r2SCAN meta-GGA predicts that Co3Fe3Si2 (R3m) has an enthalpy of formation of -0.4 eV per atom. r2SCAN meta-GGA predicts that cubic perovskite BaO3Ti has an enthalpy of formation of -3.4 eV per atom. In the lab, BaO3Ti (P4mm) shows a formation enthalpy of -1659.8 kJ/mol (298 K). r2SCAN meta-GGA gives Co2CuGe2 (P-6m2) an enthalpy of formation of 0.1 eV per atom. r2SCAN meta-GGA predicts that Fe3Pd4 (I4/mmm) has an enthalpy of formation of -0.1 eV per atom.